Calculated properties

Formula & Symmetry & Method & Magnetic moment [μB/atom] \\
\hline
Gd4Pd3PtBi4 & P-43m & DFT (r2SCAN) & 2.34 \\